Within PBEsol, Hf6InBi (Pm-3) is found to have a lowest zone-centre optic mode frequency (negative when imaginary) of 60.19 1/cm.

Pt3Pd4 (R3) was studied in EAM (force field), where its lowest zone-centre optic mode frequency (negative when imaginary) equals 94.94 1/cm.

Within PET-OMat-S (machine-learned potential), Ir7Ag (Fmm2) is found to have a lowest zone-centre optic mode frequency (negative when imaginary) of 82.15 1/cm.

Within SevenNet-0+D3(BJ) (machine-learned potential), C20H8Se2 (P21/c) (remark: doubtful: it relaxed to a cell whose proportions differ from the given one's by over 8%) is found to have a lowest zone-centre optic mode frequency (negative when imaginary) of 30.02 1/cm.